DFT results

r2SCAN+rVV10 gives monoclinic K2Sn5Cl12 (C2/m) a formation energy from the elements of -1.40 eV atom⁻¹.